ordered Ba0.5Sr0.5PtSn2 (No. 38) was studied in r2SCAN meta-GGA, where its permittivity at 633 nm (ε1) equals 3.1 and its permittivity at 633 nm (ε2) equals 13.
ZnIn14Ga intermetallic (No. 65) was studied in r2SCAN meta-GGA, where its permittivity at 633 nm (ε1) equals -43 and its permittivity at 633 nm (ε2) equals 16.
Y2Al3 intermetallic (No. 71) was studied in r2SCAN meta-GGA, where its permittivity at 633 nm (ε1) equals -0.42 and its permittivity at 633 nm (ε2) equals 21.
Within r2SCAN meta-GGA, Ni5Zn4Al intermetallic (No. 123) is found to have a permittivity at 633 nm (ε1) of -8.0 and a permittivity at 633 nm (ε2) of 14.
Within r2SCAN meta-GGA, Sc2Cu3Ga intermetallic (No. 69) is found to have a permittivity at 633 nm (ε1) of -9.7 and a permittivity at 633 nm (ε2) of 12.
Within r2SCAN meta-GGA, CrMnFe2 (Immm) is found to have a permittivity at 633 nm (ε1) of 3.9 and a permittivity at 633 nm (ε2) of 31.
NbAlB4 (niobium aluminum boride) (No. 71) was studied in r2SCAN meta-GGA, where its permittivity at 633 nm (ε1) equals 1.0 and its permittivity at 633 nm (ε2) equals 16.
nickel disulfide (No. 166) was studied in r2SCAN+rVV10, where its permittivity at 633 nm (ε1) equals 3.1 and its permittivity at 633 nm (ε2) equals 25.
Within r2SCAN+rVV10, Ba4AuSe3 (barium gold selenide) (No. 221) is found to have a permittivity at 633 nm (ε1) of 5.4 and a permittivity at 633 nm (ε2) of 0.27.
Within r2SCAN meta-GGA, Ni5Ru intermetallic (No. 65) is found to have a permittivity at 633 nm (ε1) of -14 and a permittivity at 633 nm (ε2) of 30.
Within r2SCAN meta-GGA, Ti5Mn4 intermetallic (No. 164) is found to have a permittivity at 633 nm (ε1) of 3.7 and a permittivity at 633 nm (ε2) of 16.
Within r2SCAN meta-GGA, C2MgSc4Te (No. 187) is found to have a permittivity at 633 nm (ε1) of 5.4 and a permittivity at 633 nm (ε2) of 9.9.
Within r2SCAN meta-GGA, Zr3IrPdAuZn3 (P-6) is found to have a permittivity at 633 nm (ε1) of 3.3 and a permittivity at 633 nm (ε2) of 25.
Within r2SCAN meta-GGA, Ba2Pt3ZnSn4 intermetallic (No. 115) is found to have a permittivity at 633 nm (ε1) of -8.0 and a permittivity at 633 nm (ε2) of 17.
Y2AlSn2 intermetallic (No. 127) was studied in r2SCAN meta-GGA, where its permittivity at 633 nm (ε1) equals 5.3 and its permittivity at 633 nm (ε2) equals 25.
Within r2SCAN meta-GGA, Hf3IrCu2 intermetallic (No. 164) is found to have a permittivity at 633 nm (ε1) of -7.9 and a permittivity at 633 nm (ε2) of 17.